Calculations on Co at the Σ19(331)[1$\bar{1}$0] STGB in fcc Cu (areal solute density 1/1.11 nm⁻²) with DFT-PBEsol (remark: the same calculation in r2SCAN missed its lab check) yield a segregation energy at the preferred site with respect to the substitutional position in bulk Cu (negative = exothermic) of 0.04 eV.